First-principles data

At the optPBE-vdW level, RhAuCu4 [Pmmm, No. 47] (biaxially strained by +3% in the (001) plane, cell otherwise fixed) shows a density of states within about 0.2 eV of the Fermi level of 0.755 states/eV per atom.
According to DFT-LDA, Bi4S2TeSeCl4 [Cm, No. 8] has a mean electron effective mass of 0.51 m_e.